DFT results

Crystal	Space group	Method	Theoretical excess of the smallest direct bandgap over the fundamental bandgap at the DD-RSH-CAM level [eV]
LiAgBr2	I-42d	DD-RSH-CAM with spin-orbit coupling	0.00
cesium thiocyanate	Pnma	DD-RSH-CAM with spin-orbit coupling	0.00
Li2Ge3ON4	Cm	DD-RSH-CAM with spin-orbit coupling	0.14
Ge2P2Se6	R-3	DD-RSH-CAM with spin-orbit coupling	0.10
TlInCl2	Pmmn	DD-RSH-CAM with spin-orbit coupling	0.04
CaB2S4	I-4	DD-RSH-CAM	0.25
thenardite-type cadmium orthosilicate	-	DD-RSH-CAM with spin-orbit coupling	0.10
In4As2Se3	Imm2	DD-RSH-CAM with spin-orbit coupling	0.00
rubidium dichloroiodide	P2_1/c	DD-RSH-CAM with spin-orbit coupling	0.08
Zn3AsBr3	Pm	DD-RSH-CAM with spin-orbit coupling	0.00
NaAlSe2	I4/mcm	DD-RSH-CAM with spin-orbit coupling	0.19
InGaPS	P-3m1	DD-RSH-CAM with spin-orbit coupling	0.04
RbI2Cl	R3m	DD-RSH-CAM with spin-orbit coupling	0.40
antimony selenoiodide	Pnma	DD-RSH-CAM with spin-orbit coupling	0.03
BeSnF4	C2	DD-RSH-CAM with spin-orbit coupling	0.22
Li2CaO2	P-3m1	DD-RSH-CAM	0.40
CaBeSiO4	I-4	DD-RSH-CAM	0.20
TlBi3O4I2	Amm2	DD-RSH-CAM with spin-orbit coupling	0.47
Ga2BAs3O12	C2	DD-RSH-CAM with spin-orbit coupling	0.06
Na4SrP2	R-3m	DD-RSH-CAM with spin-orbit coupling	0.02
Cd2SnSe4	P-42m	DD-RSH-CAM with spin-orbit coupling	0.00
ZnBr3Cl	Pmma	DD-RSH-CAM with spin-orbit coupling	0.02
CdZnAs4	F222	DD-RSH-CAM with spin-orbit coupling	0.52
hexagonal lanthanum(III) oxide	P-3m1	DD-RSH-CAM with spin-orbit coupling	0.16